NaLi₃PtO₄ (Cm, No. 8), Cm order with 58% unlike pairs
functional: r2SCAN
density of states within about 0.4 eV of the Fermi level: 0.686 states/eV per atom

La₈IrRuZn₆ (Cmmm, No. 65), at 3 GPa
functional: WC
density of states within about 0.4 eV of the Fermi level: 0.788 states/eV per atom

Hf₃TiC₂S₂ (P-3m1, No. 164), P-3m1 order with 20% unlike pairs
functional: PBEsol
density of states within about 0.4 eV of the Fermi level: 0.228 states/eV per atom
energy relative to the P3m1 order: -0.039 meV/atom

Ta10Nb3 (P-1), at 3 GPa
functional: PBEsol
density of states within about 0.4 eV of the Fermi level: 1.303 states/eV per atom

Sr₃RuFe₂O₉ (P-3m1, No. 164)
functional: PBEsol
density of states within about 0.4 eV of the Fermi level: 0.395 states/eV per atom
spin polarisation near the Fermi level: 24.94 %
largest spin moment on one atom: 2.781 μB

Ga₃Al₃N₄Sb₂ (P3m1, No. 156)
functional: LDA
density of states within about 0.4 eV of the Fermi level: 0.200 states/eV per atom

Nb₂MoAl₇Co (Cm, No. 8)
functional: r2SCAN
density of states within about 0.4 eV of the Fermi level: 0.399 states/eV per atom
shear modulus (Hill average): 80.24 GPa
Young's modulus (Hill average): 203.9 GPa
Poisson's ratio (Hill average): 0.270
longitudinal speed of sound in a polycrystal: 6.939 km/s
transverse speed of sound in a polycrystal: 3.893 km/s

Ru₆CuRhAl₁₆ (C2/m, No. 12), +1% biaxial strain in the (001) plane
functional: PBEsol
density of states within about 0.4 eV of the Fermi level: 0.270 states/eV per atom
energy relative to the unstrained cell: 2.001 meV/atom
mean in-plane stress, positive in tension: 2.410 GPa